Computed values

DFT-PBEsol run on Ir, Re(Ir) center (remark: this method missed its lab check) finished: principal value of the isotropic elastic dipole tensor, P (positive = expansive) = 0.8 eV